{"compound": "SrCaAg(110)", "space_group": "C2/m", "system": "8.1 Å thin film", "method": "LDA", "remark": "doubtful: it includes the strain energy of another functional's geometry", "surface energy γ [J/m2]": 0.86}
{"compound": "NiSe", "space_group": "R-3m", "system": "two-dimensional crystal, 3-layer stack", "method": "LDA", "calculated E_gap [eV]": 0.00}
{"compound": "ordered In0.25Ga0.75Se0.5S0.5", "space_group": "P-3m1", "system": "Ge_Ga (next to 1 Ga and 3 Se), 1 in every 18 substituted", "method": "LDA", "remark": "doubtful: it includes the strain energy of another functional's geometry", "substitution energy [eV]": 1.68}
{"compound": "NiB", "space_group": "C2/c", "system": "Cl substituting for B, 1 in 16", "method": "HSE06", "substitution energy [eV]": 4.70}
{"compound": "NbWMo2Se8", "space_group": "Cm", "system": "neutral Se_Mo (site 2 of 2), cell size N_atoms = 24", "method": "HSE06", "D(E) averaged from about 0.4 eV below to about 0.4 eV above EF [states/eV per atom]": 0.296}
{"compound": "MnGa3", "space_group": "P42/mnm", "method": "r2SCAN", "atomic volume [Å^3/atom]": 16.2}
{"compound": "orthorhombic KCNS(010)", "system": "9.9 Å thin film", "method": "LDA", "ionization potential (IP) [eV]": 6.17}
{"compound": "Y3Te2Se", "space_group": "I4/mmm", "method": "r2SCAN", "D(E) averaged from about 0.2 eV below to about 0.2 eV above EF [states/eV per atom]": 0.485}